| formula | symmetry | system | method | remark | result |
|---|---|---|---|---|---|
| 4H-SiC | P63mc | Co on Si's site, 4H polytype, charge -2, spin 3/2, on the hexagonal site of Si, about C3v symmetry, nucleus: Si with 4 C at 1.82 to 1.91 Å, 3.07 Å from the atom with the most spin, mean of 3 alike | PBEsol on HSE06 geometries | - | integrated spin magnetization in the atom's Voronoi volume 0.015 electrons |
| hafnon (HfSiO4) | - | silicon-on-hafnium antisite (Si_Hf), charge +2, spin 1, about C1 symmetry, nucleus: Si with 5 O at 1.70 to 1.91 Å and 1 Si at 2.52 Å, part of the defect, 2.68 Å from the atom with the most spin | HSE | a lower, rearranged state exists | integrated spin magnetization in the atom's Voronoi volume -0.004 electrons; integrated p spin density inside the atomic PAW sphere -0.001 electrons; d-orbital spin population in the atom's PAW sphere -0.001 electrons |
| Si | - | lattice vacancy (V_Si), charge -1, spin 1/2, about C2v symmetry, nucleus: Si with 4 Si at 2.35 to 2.36 Å, 3.99 Å from the atom with the most spin, mean of 4 alike | HSE | not the lowest state that a search found; the ground state is unsure | integrated spin magnetization in the atom's Voronoi volume 0.016 electrons; s-orbital spin population in the atom's PAW sphere 0.001 electrons; integrated p spin density inside the atomic PAW sphere 0.006 electrons |
| GaP | - | gallium–phosphorus divacancy (V_Ga–V_P), charge +1, spin 1/2, about Cs symmetry, nucleus: Ga with 4 P at 2.35 to 2.38 Å, 2.35 Å from the atom with the most spin | PBEsol on HSE06 geometries | - | integrated spin magnetization in the atom's Voronoi volume 0.008 electrons |
| zinc-blende SiGe | F-43m | interstitial C, an ordered alloy, charge +1, spin 1/2, about C2v symmetry, nucleus: Si with 4 Ge at 2.38 to 2.40 Å, 5.39 Å from the atom with the most spin, mean of 4 alike | DD-PBE0 on HSE06 geometries | sensitive to the k-mesh | integrated spin magnetization in the atom's Voronoi volume 0.013 electrons |
| sinoite (Si2N2O) | - | boron dopant on a silicon site (B_Si), charge +1, spin 1, about C1 symmetry, nucleus: Si with 1 O at 1.61 Å and 3 N at 1.69 to 1.80 Å, 4.28 Å from the atom with the most spin | DD-PBE0 on HSE06 geometries | - | integrated spin magnetization in the atom's Voronoi volume -0.003 electrons |
| α-Al2O3 | #167 | hafnium dopant on an aluminum site (Hf_Al), charge 0, spin 1/2, about C3 symmetry, nucleus: Hf with 6 O at 2.02 to 2.17 Å, part of the defect and with the most spin | r²SCAN on HSE06 geometries | - | integrated spin magnetization in the atom's Voronoi volume 0.606 electrons |
| GaN | - | phosphorus–fluorine complex (P_N–F_i), charge 0, spin 1/2, about Cs symmetry, nucleus: P with 1 F at 2.07 Å and 4 Ga at 2.25 to 2.35 Å, part of the defect and with the most spin | PBEsol on HSE06 geometries | this charge is never the stable one | integrated spin magnetization in the atom's Voronoi volume 0.353 electrons |
| monoclinic HfO2 | - | tungsten dopant on a hafnium site (W_Hf), charge +1, spin 1/2, about C1 symmetry, nucleus: W with 7 O at 1.91 to 2.21 Å, part of the defect and with the most spin | DD-PBE0 on HSE06 geometries | - | integrated spin magnetization in the atom's Voronoi volume 0.758 electrons |
| quartz (SiO2) | #154 | carbon–carbon complex (C_O–C_Si), charge +1, spin 1/2, about C1 symmetry, nucleus: C with 1 O at 1.33 Å, 1 C at 1.45 Å and 1 Si at 1.93 Å, part of the defect and with the most spin | r²SCAN on HSE06 geometries | - | integrated spin magnetization in the atom's Voronoi volume 0.584 electrons |
| Ge | - | lattice vacancy (V_Ge), at the measured lattice, charge -2, spin 1, about C3v symmetry, nucleus: Ge with 3 Ge at 2.49 to 2.51 Å, with the most spin, mean of 3 alike | HSE | the ground state is unsure; probably depends on the cell's size; sensitive to the k-mesh | integrated spin magnetization in the atom's Voronoi volume 0.231 electrons; s-orbital spin population in the atom's PAW sphere 0.052 electrons; integrated p spin density inside the atomic PAW sphere 0.092 electrons; d-orbital spin population in the atom's PAW sphere 0.002 electrons |
| beta-Si3N4 | - | phosphorus–phosphorus complex (P_Si–P_Si), charge -1, spin 1/2, about C1 symmetry, nucleus: Si with 4 N at 1.73 to 1.75 Å, 2.88 Å from the atom with the most spin | r²SCAN on HSE06 geometries | this charge is never the stable one | integrated spin magnetization in the atom's Voronoi volume 0.017 electrons |